Computed values

Pd₅B₂(100) deposited on Ag(100), coincidence cell 4
functional: r2SCAN+rVV10
work per unit area to separate the interface into two free surfaces: 2.49 J/m²
shortest interatomic distance across the interface: 2.58 Å
work function of Pd₅B₂ minus that of Ag: 0.257 eV

Nb₃Si₂(100) deposited on Te₂SO₇(010)
functional: r2SCAN+rVV10
remark: this method failed a lab check: work of separation
work per unit area to separate the interface into two free surfaces: 1.72 J/m²

Pm-3m TlBr(100) on I4/mmm Ba2ZrS4(001)
functional: r2SCAN+rVV10
work per unit area to separate the interface into two free surfaces: 0.287 J/m²
shortest interatomic distance across the interface: 2.91 Å
interface dipole (ID): -0.0978 eV

P-43m Cu3TaS4(110) on Pm-3m SrTiO3(110), fit 2
functional: r2SCAN+rVV10
work per unit area to separate the interface into two free surfaces: 0.939 J/m²
shortest interatomic distance across the interface: 1.91 Å
interface dipole (ID): 2.40 eV

Hf₃Ge(110) deposited on SiGe(110)
functional: r2SCAN+rVV10
remark: this method failed a lab check: work of separation
work per unit area to separate the interface into two free surfaces: 3.60 J/m²

hexagonal C(0001) deposited on ZnSiAs₂(110)
functional: r2SCAN+rVV10
remark: this method failed a lab check: work of separation
work per unit area to separate the interface into two free surfaces: 0.249 J/m²

Ca₄Bi₂O(001) deposited on AgInTe₂(001)
functional: r2SCAN+rVV10
work per unit area to separate the interface into two free surfaces: 0.705 J/m²
shortest interatomic distance across the interface: 2.85 Å
interface dipole (ID): -1.25 eV

Ti₂Se(100) deposited on Pt₂Si(101)
functional: r2SCAN+rVV10
work per unit area to separate the interface into two free surfaces: 2.82 J/m²
shortest interatomic distance across the interface: 2.39 Å
work function of Ti₂Se minus that of Pt₂Si: -1.16 eV